Computed values

1. CrAl in P4/nmm, (101) surface, 10.6 Å film: HSE06 electronic DOS in a window of about ±0.2 eV centered on the Fermi energy 0.344 states/eV per atom
2. monoclinic calcium zirconium tin nitride Ca2ZrSnN4 in P2/m, No. 10: r2SCAN harmonic mean of the directional hole effective masses 0.430 mₑ
3. rhombohedral Sc-Ag-Zn-Al compound Sc4AgZn2Al in R-3m, No. 166: N12 electronic DOS in a window of about ±0.2 eV centered on the Fermi energy 0.809 states/eV per atom
4. Co2FeAl in Fm-3m, Si substituting for Al, 1 in 8: HLE17 total spin moment per cell 40.99 μ_B, largest local magnetic moment (spin contribution) 2.915 μ_B
5. orthorhombic Pt-Sn compound Pt5Sn(100) surface in Cmmm, No. 65, 10.0 Å thick: PBEsol electronic DOS in a window of about ±0.2 eV centered on the Fermi energy 0.752 states/eV per atom
6. tetragonal lanthanum iridium cobalt phosphide LaIrCoP2 in I-4m2, No. 119, As-on-P substitution (As_P), 25% As-doped: HSE06 electronic DOS in a window of about ±0.4 eV centered on the Fermi energy 0.330 states/eV per atom
7. triclinic ZnGa2SSe3 in P1, No. 1, Li-on-Zn substitution (Li_Zn), 1-in-5 replacement: PBEsol+D3(BJ) (remark: doubtful: it includes the strain energy of another functional's geometry) substitution energy E_sub -0.04 eV
8. hexagonal barium tantalum oxide Ba4Ta2O9 in P6_3/m, No. 176, Hf-on-Ba substitution (Hf_Ba) (site 2 of 3), 1-in-8 replacement: B3PW91 (remark: doubtful: the moment doesn't fit the electron count, so bands are partly filled on this k-mesh) calculated largest E_g near the Fermi energy 3.911 eV, calculated ε(lowest unoccupied) − ε(highest occupied) 0.000 eV, total spin moment per cell 1.498 μ_B, largest local magnetic moment (spin contribution) 0.366 μ_B
9. Cu4Al3 in R3m: EAM (force field) G_H 56.70 GPa, Young's modulus E in the Hill approximation 151.2 GPa, elastic constant C11 241.2 GPa, elastic constant C12 106.6 GPa, elastic constant C13 91.05 GPa, elastic constant C33 301.3 GPa
10. tetragonal titanium vanadium germanide Ti2VGe2(100) surface in P4/mbm, No. 127, 6.5 Å thick: PBEsol+DMFT highest long-lived on-site d-electron moment in the paramagnetic (PM) phase 2.050 μ_B, largest instantaneous d-shell magnetic moment 2.681 μ_B
11. orthorhombic tantalum vanadium tungsten silicide TaVWSi6(010) surface in Fmm2, No. 42, 7.9 Å thick: PBEsol electron work function 4.31 eV
12. tetragonal RbMnCl2Br in I4/mcm, No. 140, neutral Rb-site vacancy (V_Rb), calculated in a cell of 40 atoms: TASK (remark: doubtful: the moment doesn't fit the electron count, so bands are partly filled on this k-mesh) total spin moment per cell 0.507 μ_B, largest local magnetic moment (spin contribution) 4.584 μ_B
13. hexagonal ordered Cs0.5Rb0.5LaO2(11-20) surface in P-6m2, No. 187, 5.6 Å thick: LDA calculated lowest direct bandgap 1.188 eV
14. monoclinic magnesium mercury selenide Mg2HgSe3(010) surface in Cc, No. 9, 12.7 Å thick: r2SCAN IP 6.30 eV
15. tetragonal iron silver germanide Fe5AgGe2 in P-4m2, No. 115, intermediate pair configuration: r2SCAN (remark: doubtful) pair interaction energy (negative = attractive) -0.047 eV
16. orthorhombic Hf3Co4Ge2Si2 in Immm, No. 71, neutral Ge-on-Co antisite (Ge_Co), 33-atom simulation cell, with respect to the elemental phases: r2SCAN+rVV10 energy of formation 1.18 eV
17. monoclinic AgInSe2O8 in C2/m, No. 12, neutral native Se interstitial (Se_i), 36-atom simulation cell, with respect to the elemental phases: BEEF-vdW (remark: doubtful: it includes the strain energy of another functional's geometry) energy of formation 0.79 eV
18. monoclinic ordered CuIn0.5Ga0.5SeTe(100) surface in C2, No. 5, 5.9 Å thick: HSE06 calculated energy gap 1.69 eV
19. tetragonal barium strontium rhenium oxide BaSr2ReO6 in I4/m, No. 87: MACE-MPA-0 (machine-learned potential) formation energy -2.45 eV/atom
20. cubic Ag-Au-Pd-Sn compound AgAuPdSn(110) surface in F-43m, No. 216, 9.2 Å thick: PBEsol (remark: doubtful) electronic DOS in a window of about ±0.2 eV centered on the Fermi energy 0.342 states/eV per atom
21. Mo3CAs in Cmcm: r2SCAN+D3(BJ)-ATM volume per atom 13.5 Å³ per atom
22. monoclinic Sr2SnO2S2(010) surface in C2/m, No. 12, 9.5 Å thick: r2SCAN calculated energy gap 2.07 eV
23. La2Ag3CuAl4 in P-4m2: PBEsol electronic DOS in a window of about ±0.4 eV centered on the Fermi energy 0.643 states/eV per atom, G_H 29.32 GPa, Young's modulus E in the Hill approximation 79.08 GPa, elastic constant C11 139.1 GPa, elastic constant C12 45.71 GPa, elastic constant C13 77.12 GPa
24. tetragonal pentavanadium trisilicide(101) surface, 4.2 Å thick: r2SCAN electron work function 4.37 eV
25. Y6Ga2Al in P-62m, neutral Al-on-Y antisite (11-fold site), 27-atom cell: HISS electronic DOS in a window of about ±0.4 eV centered on the Fermi energy 0.710 states/eV per atom
26. CsScCdBr6 in P312, S substituting for Br, 1 in 18: r2SCAN+rVV10 total spin moment per cell 1 μ_B, largest local magnetic moment (spin contribution) 0.617 μ_B
27. monoclinic ordered In0.25Ga0.75Se0.75S0.25 in Pm, No. 6: rVV10 volume per atom 26.1 Å³ per atom
28. orthorhombic GaAl2As2Sb in Imm2, No. 44, neutral Al-on-Sb antisite (Al_Sb), 30-atom simulation cell, with respect to the elemental phases: optB88-vdW (remark: doubtful: it includes the strain energy of another functional's geometry) energy of formation 1.80 eV
29. ScAs in P63/mmc, Mg substituting for Sc, 1 in 16: SG4 substitution energy E_sub 2.16 eV
30. Co5Ga6 in Immm, (001) surface, 18.0 Å film: HSE06 electron work function 4.67 eV
31. monoclinic SrAuSbSe3 in P2_1/m, No. 11: PBEsol softest optical mode frequency at q = 0 (negative if unstable) 27.25 1/cm
32. monoclinic ordered CuCNSe0.5S0.5 in Pm, No. 6: HSE06 volume per atom 19.2 Å³ per atom